| Crystal | Space group | Functional | Remark | Lowest zone-center optical phonon frequency (negative if imaginary) [cm-1] |
|---|---|---|---|---|
| NiCuAl2 | R3m, #160 | PET-OMat-S (machine-learned potential) | - | 91.36 |
| Lu2FeAlO6 | I4/m, #87 | SevenNet-0 (machine-learned potential) | not the ground state | -238.1 |
| α-magnesium antimonide | - | PBEsol | - | 75.15 |
| Cu2CoGa | Fm-3m | MACE-MPA-0 (machine-learned potential) | - | 151.2 |